We ran DD-RSH-CAM on a substitutional Ca impurity at the As site in alpha-arsenic triselenide (Wyckoff position 4e, coordinated by 3 Se at 2.42 Å on average) and found that its nearest-neighbor Ca-Se distance (charge state +3) is 2.92 Å, its off-center displacement of Ca (charge state +3) is 1.49 Å, its nearest-neighbor Ca-Se distance (charge state +1) is 2.89 Å, its off-center displacement of Ca (charge state +1) is 1.23 Å, its nearest-neighbor Ca-Se distance (charge state -1) is 2.85 Å and its off-center displacement of Ca (charge state -1) is 0.66 Å.